DFT results

Y2Ni12As7 in P-6, no. 174 was studied in PBE, where its mean density of states in a window of roughly ±0.4 eV centred on EF equals 0.598 states/eV per atom.
Within PBE+U, GdNiSi in P21/c, no. 14 is found to have a max. atomic spin moment ms of 6.920 μ_B.
BaSrZrSnO6 in F-43m, no. 216 (+2% biaxial strain parallel to (001)) was studied in LDA, where its mean atomic volume equals 13.9 Å³/atom.
Ba2VSi2O8 in P4bm was studied in r2SCAN, where its magnetic moment per atom equals 0.08 μ_B/atom.
Ca3ZnO4 in Imm2 was studied in r2SCAN, where its enthalpy of formation equals -2.69 eV/atom.
SnZrNb2S8 in P3m1, no. 156 was studied in PBE+D3(BJ), where its mean atomic volume equals 20.2 Å³/atom.
ordered Sc0.5Al0.5N in P3m1, no. 156 (-0.75% [0001] uniaxial strain) was studied in PBEsol, where its computed band gap Eg equals 3.26 eV.
Within rev-vdW-DF2, ZnFeSe2 in P-4m2, no. 115 (-2% [001] uniaxial strain) is found to have a mean atomic volume of 20.9 Å³/atom.